At the a search for hops corrected in HSE06 (with a learned potential, which alone relaxed some or all structures) level, Sr6HfO8 [Fm-3m] (remark: here with no correction for the supercell's size) shows a HSE06 diffusion barrier for interstitial copper along the most favourable path of 2.341 eV.

According to a search for hops corrected in HSE06 (with a learned potential, which alone relaxed some or all structures), BaGd2ZnO5 [Pnma] (ion: Cu, by: interstitial, directions: 1) has a HSE06 diffusion barrier for interstitial copper along the most favourable path of 0.52 eV.

According to a search for hops corrected in HSE06 (with a learned potential, which alone relaxed some or all structures), Mg3MoO6 [R-3] (ion: Cu, by: interstitial, directions: 1) (remark: here with no correction for the supercell's size) has a HSE06 diffusion barrier for interstitial copper along the most favourable path of 0.597 eV.